formula	symmetry	theory	remark	mixing energy relative to Ca2IrZn6 and Ba2IrZn6 in the P-3m1 structure [meV per atom]
Zn6IrCaBa	P3m1	LDA+SOC	doubtful: the cell and its end members may not have kept one structure	37.02